Computed values

[PET-OMat-S (machine-learned potential)] B2 CoFe(110) surface, 10.0 Å thick layer: specific surface energy = 2.31 J/m^2
[MACE-MPA-0+D3(BJ) (machine-learned potential)] MgZnSe2 (P3m1), (11-20) surface, 4.1 Å film: specific surface energy = 0.49 J/m^2
[GGA-PBE] ordered Hf₀.₇₅Zr₀.₂₅N(100) surface (Imm2, no. 44), 4.7 Å thick layer: specific surface energy = 2.46 J/m^2
[GGA-PBE] Br₆CsRbSn(110) surface (F4̄3m, no. 216), 3.9 Å thick layer: specific surface energy = 0.08 J/m^2